Computed values

DFT-r2SCAN predicts that In3Al4P4As3 [R3m] (at a pressure of 3 GPa) has a volume of 22.8 Å³ per atom.
DFT-HSE06 predicts that Mg8SeTe7 [Pmm2] has a volume of 32.7 Å³ per atom.
DFT-r2SCAN predicts that Ca2Y4Au4ZnAgIn6 [Imm2] has a volume of 22.9 Å³ per atom.
r2SCAN+D3(BJ) predicts that Sr9Cd4Bi9 [Pbam] ((010) biaxial strain, ε = +2%) has a volume of 35.2 Å³ per atom.